Computed values

[HSEsol] nickel tungstate (NiWO4) (space group P2/c, no. 13): calculated bandgap energy = 3.23 eV [experiment: band gap 2.97 eV (wolframite)]
[HSE06] SrCu2GeS4 (space group P3221, no. 154): calculated bandgap energy = 2.57 eV [experiment: SrCu2GeS4 (trigonal): band gap 2.8 eV]
[evGW0@PBEsol] InGa3Al2N6 (space group C222, no. 21), under biaxial strain of -3% in the (001) plane, other dimensions fixed: calculated bandgap energy = 3.42 eV
[HSE06+D3(BJ)] C10H6O6 (space group C2/c), at 3 GPa: calculated bandgap energy = 3.19 eV
[HSE06] CoCu6Al7 (space group P2/m, no. 10), (001) in-plane biaxial strain of -1.5%: calculated bandgap energy = 0.00 eV
[optB88-vdW] Sb4Se3 (space group R-3m, no. 166): calculated bandgap energy = 0.00 eV
[N12-SX] C10H2Cl2O2S2 (space group P21/c, no. 14): calculated bandgap energy = 1.53 eV
[AM05] TiNb2Mo3 (space group Cmmm, no. 65), (010) in-plane biaxial strain of -0.75%: calculated bandgap energy = 0.00 eV